First-principles data

Q: What does PBEsol ΔSCF on HSE06 geometries give for a Hf atom (bonded to 6 O at 2.03 to 2.15 Å; 2.3 Å from the defect's centre; 6.2 Å into the monoclinic HfO2 from the other interface) at an O vacancy (charge +2; 5.9 Å into the monoclinic HfO2 from the interface) in a stack of m-phase HfO2(001) on an amorphous SiO2 layer (remark: atoms' shifts narrowly missed their lab check; one small model of the interface; the frozen core made Hf's shifts 21% too large in test molecules)?
A: The ΔEB(Hf 4f) relative to the same atom in the defect-free system is 0.43 eV, the Hf 4f chemical shift due to initial-state effects, relative to the same atom in the defect-free system is 0.43 eV and the final-state contribution to the Hf 4f core-level shift relative to the same atom without the defect is 0.00 eV.